Computed values

monoclinic AgSO$_3$ in P2$_1$/m by SevenNet-0 (machine-learned potential) (remark: doubtful: it relaxed to a cell whose proportions differ from the given one's by over 8%) => G$_{VRH}$ 10.90 GPa, VRH-averaged elastic modulus E 29.70 GPa, Poisson's ratio (Hill) 0.362, isotropic aggregate V$_P$ 3.296 km s⁻¹, speed of sound (shear waves, polycrystal) 1.531 km s⁻¹, Debye temperature Θ$_D$ from the average sound velocity 216.0 K
Mn9Cd3CN2 in P-3m1 by PBEsol+DMFT => largest screened d-shell local moment in the paramagnetic phase 3.316 Bohr magnetons, max. instantaneous d moment 3.515 Bohr magnetons
Mg8SSe7 in P3m1, -3% biaxial strain in the (0001) plane by DFT-r2SCAN => volume per atom 24.8 Å3/atom
monoclinic InNbO$_4$ in P2/c by vdW-DF2 (remark: doubtful: it includes the strain energy of another functional's geometry) => ΔE$_f$ -2.50 eV atom⁻¹